DFT results

PBEsol predicts that CsRbAu2Te2 in Pmm2 (1 + 1 superlattice) has a mean distance from Cs to its 12 nearest neighbours of 3.909 Å.